MnRh$_{5}$S (P4/mmm) by r2SCAN => formation energy -0.2 eV/atom
K2CuP2O7 (Pnma) by r2SCAN => formation energy -2.2 eV/atom
Y$_{2}$Rh$_{6}$C (Fm-3m) by r2SCAN => formation energy -0.6 eV/atom
TmTe$_{3}$ (Cmcm) by r2SCAN+rVV10 => formation energy -1.0 eV/atom
Hf$_{3}$WFe$_{8}$ (R3m) by r2SCAN => formation energy -0.1 eV/atom
C$_{10}$H$_{10}$Cl$_{2}$N$_{6}$O$_{2}$Zn (P2$_{1}$/m) by r2SCAN+rVV10 => formation energy -0.3 eV/atom
Sr2Mg17 (R-3m) by r2SCAN => formation energy -0.1 eV/atom
Y$_{3}$Cu$_{2}$Au (P-3m1) by r2SCAN => formation energy -0.5 eV/atom
Sr2PtBr8 (C2/m) by r2SCAN+rVV10 => formation energy -1.4 eV/atom
Zn$_{2}$FeNpO$_{6}$ (P-1) by r2SCAN+U => formation energy -2.2 eV/atom
PuNi$_{4}$Au (F-43m) by r2SCAN => formation energy -0.3 eV/atom
Ag3GeCl2F6 (C2/m) by r2SCAN => formation energy -1.7 eV/atom
CeVSb3 (Pbcm) by r2SCAN+rVV10 => formation energy -0.7 eV/atom
C$_{8}$H$_{10}$Br$_{3}$NO$_{8}$Pb (P-1) by r2SCAN+rVV10 => formation energy -0.7 eV/atom
Y3HfBi5 (P63/mcm) by r2SCAN+rVV10 => formation energy -0.8 eV/atom
TlPdPaSe$_{3}$ (Cmcm) by r2SCAN+rVV10 => formation energy -1.1 eV/atom